First-principles data

Calculations on RuO4 [C2/c] (+1.5% uniaxial strain along [100], other dimensions held) with rev-vdW-DF2 yield a median optical transition energy of 4.331 eV, an E(ε) − E(0) of -0.088 meV per atom and a stress along the uniaxial loading direction (positive for tension) of 0.332 GPa.